First-principles data

HSE06 run on K₃ZnF₆ [P2₁/c] finished: calculated least direct gap = 1.19 eV
r²SCAN+rVV10 shifted to the HSE06 gap run on Na₃PuI₆ [C2] finished: refractive index at long wavelengths = 1.85, electronic permittivity = 3.40, refractive index at 589 nm = 1.89, birefringence at long wavelengths = 0.006, birefringence at 589 nm = 0.007, Abbe number = 28
r²SCAN+rVV10 run on Sr4AsPBr2 [P2/m] finished: volume = 31.9 Å³ per atom
r2SCAN run on MgAlB₁₄ (magnesium aluminum boride) [Imma] finished: bulk modulus = 208 GPa; vs experimental value: bulk modulus = 190 GPa (ultrasonic)
r2SCAN run on Mg₃As₂ (trimagnesium diarsenide) [R3̄c] finished: electron mass (in the ab plane) = 0.63 m_e, electron mass (along c) = 0.42 m_e
r2SCAN run on CaY₃Co [Pm3̄m] finished: colour CIELAB (L*) = 77, colour CIELAB (a*) = 6, colour CIELAB (b*) = -2, colour CIELAB (C*) = 6
r²SCAN+rVV10 run on Ba₂CePaS₆ [P2₁/c] finished: energy above hull = 0.0 meV/atom, cohesive energy = 5.70 eV/atom, density = 4.85 g/cm³, formation energy with spin-orbit coupling = -2.292 eV/atom
r2SCAN run on KLi₆RuO₆ [R3̄m], 99Ru Mössbauer spectrum finished: isomer shift against Ru metal (Ru) = 0.04 mm/s, quadrupole coupling (Ru) = 0.12 mm/s, field gradient Vzz (Ru) = 1.53 ×10²¹ V/m², field gradient's asymmetry (Ru) = 0.00
r²SCAN+rVV10 run on LiZnIn₂Br₅ [Cmc2₁] finished: volume = 28.7 Å³ per atom
r2SCAN run on DyNiGa [Pnma] finished: states at the Fermi level per eV per atom of its element (Dy 5d) = 0.57, states at the Fermi level per eV per atom of its element (Ni 3d) = 0.40, states at the Fermi level per eV per atom of its element (Ga 4s) = 0.034, states at the Fermi level per eV per atom of its element (Ga 4p) = 0.56
r²SCAN+rVV10 run on K₃Er₂SbTe₆ [C2/m] finished: electron effective mass = 1.60 electron masses
r²SCAN+U run on NaMgVCl6 [P-31c] finished: electron mass (in the ab plane) = 5.3 m_e, electron mass (along c) = 8.7 m_e